We ran HSE06 on In-site Hf near the a-HfO2/a-In2O3 interface (3.0 Å into the amorphous In2O3 from interface 1) (remark: one site in one model; shallow levels aren't counted; includes a wider rearrangement of the stack) and found that its stable charge state at the VBM of amorphous In2O3 is 3 e and its most stable charge state when E_F lies at the CBM of a-In2O3 is 1 e.